DFT results

Within LAK on r2SCAN geometries, an In atom (neighbours O at 2.13, 2.14, 2.15, 2.27 and 2.28 Å; H at 1.90 Å; nearest metal Ga at 3.12 Å; 1.9 Å from the defect) at interstitial H (charge -1; as H on metal; nearest metals In at 1.9 Å, Zn at 1.9 Å, Zn at 2.5 Å, In at 3.2 Å and In at 3.3 Å) in a-InGaZnO4 (cooling rate 3 K/ps) (remark: such values missed their lab check, which had only other elements; a learned potential made the glass; usually not the lowest form at this charge; includes a lasting rearrangement of the glass) is found to have an indium-115 quadrupolar coupling C_Q of 102 MHz and an EFG asymmetry parameter η of 0.77.